{"compound": "Al in place of one Mo atom 1.1 Å below the Si-terminated tetragonal MoSi2(112) surface", "method": "BEEF-vdW on rescaled rev-vdW-DF2 geometries", "remark": "the same calculation in rev-vdW-DF2 missed its lab check on pure metals", "energy to replace one molybdenum atom with aluminum using the elemental solids as reservoirs [eV]": 2.57, "ΔE_seg (this site minus the equivalent site at 5.0 Å depth) [eV]": -0.29}
{"compound": "substitutional Cl at the Si site 3.8 Å below the Co/Si-terminated CoSi2(110) surface", "method": "r²SCAN+rVV10 on rescaled rev-vdW-DF2 geometries", "remark": "the same calculation in rev-vdW-DF2 missed its lab check on pure metals", "Cl_Si defect formation energy with chemical potentials fixed by gas-phase HCl minus ½ H2 for Cl and the elemental solid for Si [eV]": 3.53}
{"compound": "F_Ir in Ir(100) (site depth 1.8 Å)", "method": "r²SCAN+rVV10 on rescaled rev-vdW-DF2 geometries", "remark": "the same calculation in rev-vdW-DF2 missed its lab check on pure metals; the real surface reconstructs, unlike this one", "F_Ir defect formation energy with chemical potentials fixed by gas-phase HF minus ½ H2 for F and the elemental solid for Ir [eV]": 4.41, "ΔE_seg (this site minus the equivalent site at 3.8 Å depth) [eV]": 0.02}
{"compound": "Ag filling a single Rh vacancy 0.8 Å beneath the MnP-type RhSi(011) surface with Si termination", "system": "shortest axis b, longest axis c", "method": "BEEF-vdW on rescaled rev-vdW-DF2 geometries", "remark": "the same calculation in rev-vdW-DF2 missed its lab check on pure metals", "energy to replace one rhodium atom with silver using the elemental solids as reservoirs [eV]": 1.72, "ΔE_seg (this site minus the equivalent site at 3.3 Å depth) [eV]": -0.53}
{"compound": "one magnesium atom incorporated on the cobalt sublattice of CoSi at 4.3 Å below the Co/Si-terminated (100) face", "method": "rev-vdW-DF2", "remark": "this method missed its lab check on pure metals; the clean slab may be magnetic", "substitution energy of Mg for Co relative to solid Mg and ferromagnetic bulk Co [eV]": 2.23}
{"compound": "single Cl-for-W substitution 3.1 Å under the terminating Si plane of tetragonal WSi2(112)", "system": "Cl does not stay on-site when relaxed", "method": "r²SCAN+rVV10 on rescaled rev-vdW-DF2 geometries", "remark": "the same calculation in rev-vdW-DF2 missed its lab check on pure metals", "Cl_W defect formation energy with chemical potentials fixed by gas-phase HCl minus ½ H2 for Cl and the elemental solid for W [eV]": 5.52, "ΔE_seg (this site minus the equivalent site at 5.1 Å depth) [eV]": -1.08}
{"compound": "substitutional W at the Ti site 1.1 Å below the Si/Ti-terminated Ti5Si3(0001) surface", "method": "r²SCAN+rVV10 on rescaled rev-vdW-DF2 geometries", "remark": "the same calculation in rev-vdW-DF2 missed its lab check on pure metals; the slab may have a lower magnetic state", "energy to replace one titanium atom with tungsten using the elemental solids as reservoirs [eV]": 0.67}
{"compound": "substitutional In at the Pt site 1.0 Å below the Si-terminated PtSi(011) surface", "system": "unit cell with b < a < c, In leaves the site during geometry optimization", "method": "BEEF-vdW on rescaled rev-vdW-DF2 geometries", "remark": "the same calculation in rev-vdW-DF2 missed its lab check on pure metals", "substitutional incorporation energy (In source: gaseous InH3 minus 3/2 H2, Pt sink: crystalline Pt) [eV]": -0.84}
{"compound": "Sn-substituted IrAl(110) (one Al replaced in the terminating Al/Ir plane)", "method": "BEEF-vdW on rescaled rev-vdW-DF2 geometries", "remark": "the same calculation in rev-vdW-DF2 missed its lab check on pure metals", "ΔE_sub for host + α-Sn(s) → Sn-substituted host + Al(s) [eV]": 0.20, "ΔE_seg (this site minus the equivalent site at 4.4 Å depth) [eV]": -2.69}
{"compound": "substitutional F at the Ta site 3.3 Å below the Si-terminated TaSi2(10-12) surface", "system": "F does not stay on-site when relaxed", "method": "RPBE on rescaled rev-vdW-DF2 geometries", "remark": "the same calculation in rev-vdW-DF2 missed its lab check on pure metals; a host atom moved far off its site; metastable, as the impurity lies lower away from the site", "F_Ta defect formation energy with chemical potentials fixed by gas-phase HF minus ½ H2 for F and the elemental solid for Ta [eV]": 4.40, "ΔE_seg (this site minus the equivalent site at 4.2 Å depth) [eV]": -0.20}
{"compound": "substitutional Ru at the Si site 4.9 Å below the Ni/Si-terminated NiSi(111) surface", "system": "shortest axis b, longest axis c", "method": "RPBE on rescaled rev-vdW-DF2 geometries", "remark": "the same calculation in rev-vdW-DF2 missed its lab check on pure metals", "energy to replace one silicon atom with ruthenium using the elemental solids as reservoirs [eV]": 2.26}
{"compound": "single Al_Si defect 3.1 Å beneath the Si-terminated (111) surface of C54-TiSi2", "system": "axis convention a < b < c", "method": "r²SCAN+rVV10 on rescaled rev-vdW-DF2 geometries", "remark": "the same calculation in rev-vdW-DF2 missed its lab check on pure metals; the clean surface is partly reconstructed", "energy to replace one silicon atom with aluminum using the elemental solids as reservoirs [eV]": 0.16, "ΔE_seg (this site minus the equivalent site at 4.4 Å depth) [eV]": -0.11}
{"compound": "Mo replacing one Ni atom in the topmost atomic layer of the Ni-terminated (100) surface of δ-Ni2Si", "system": "shortest axis b, longest axis c", "method": "rev-vdW-DF2", "remark": "this method missed its lab check on pure metals; the clean slab may be magnetic", "substitution energy of Mo for Ni relative to solid Mo and ferromagnetic bulk Ni [eV]": 1.77}
{"compound": "Au atom occupying an Ni site in amorphous Ni50Zr50", "system": "site average", "method": "r²SCAN", "remark": "not checked against measurements; a learned potential made the glass; only 2 sites gave a value", "substitution energy with bulk Au and bulk Ni as reference states [eV]": -0.12}
{"compound": "substitutional I at the Rh site 4.3 Å below the Al/Rh-terminated RhAl(110) surface", "method": "BEEF-vdW on rescaled rev-vdW-DF2 geometries", "remark": "the same calculation in rev-vdW-DF2 missed its lab check on pure metals", "I_Rh defect formation energy with chemical potentials fixed by gas-phase HI minus ½ H2 for I and the elemental solid for Rh [eV]": 7.05}
{"compound": "Zn in place of one Mo atom 1.5 Å below the Si-terminated Mo3Si(110) surface", "system": "Zn relaxes off the site", "method": "rev-vdW-DF2", "remark": "this method missed its lab check on pure metals", "energy to replace one molybdenum atom with zinc using the elemental solids as reservoirs [eV]": 1.00, "ΔE_seg (this site minus the equivalent site at 4.1 Å depth) [eV]": -0.67}